Crystal; Symmetry; Functional; Result
Zr3Ni2Rh2As4; Pm; DFT (r2SCAN); "average atomic basin volume of zirconium from Bader analysis 13.7 Å3; average atomic basin volume of nickel from Bader analysis 13.1 Å3; average atomic basin volume of rhodium from Bader analysis 18.5 Å3; average atomic basin volume of arsenic from Bader analysis 20.2 Å3"
Y₃MnCo₃; No. 12; DFT (r2SCAN); "occupation n_4d per Y atom 2.1; occupied Y 4d band centre relative to E_F -1.87 eV; occupation n_3d per Mn atom 5.6; occupied Mn 3d band centre relative to E_F -2.65 eV; occupation n_3d per Co atom 7.9; occupied Co 3d band centre relative to E_F -1.92 eV"